Computed values

A (122) slab of Cu5Au4Al (P-1, No. 2) was studied in r2SCAN, where its work function equals 4.94 eV.
Sc(SH)S (Cmc21, No. 36) was studied in HSE06, where its calculated band gap equals 2.17 eV.